Computed values

Q: What does DFT-PBEsol give for the band of the O-H stretch of weakly hydrogen-bonded OH bonded to Si (the 2nd highest in wavenumber of 3 such; one mode per cell) at the reacting site after the step Hf-O-H* + TiCl4 → Hf-O-TiCl3* + HCl (earlier: HfCl4 binds at O-H and loses Cl as HCl, then H2O replaces the grafted group's Cl with OH, releasing HCl (three times)) on α-cristobalite SiO2(101) slab bearing 4.9 single silanols (≡Si-OH) per square nanometer of surface (1.6 nm² supercell) (remark: such values missed their lab check in r2SCAN+rVV10; the product may have lower forms)?
A: The harmonic wavenumber is 3571 cm-1.